{"compound": "SrIn2Se4", "space_group": "Fddd", "system": "self-trapped hole", "method": "r2SCAN+rVV10", "remark": "no self-trapped carrier was found", "self-trapping energy [eV]": 0.00}